First-principles data

SrZn3 [P63/mmc] by GGA-PBE -> magnetic moment 0.00 μ_B/atom
BiTaO4 [C2/c] by r2SCAN+D3 -> magnetic moment 0.00 μ_B/atom